First-principles data

1. Ca2RuO4 in Cmce, at 8 GPa: DFT-PBEsol (remark: doubtful: two programs disagree under PBEsol) extinction coefficient at 193 nm 1.115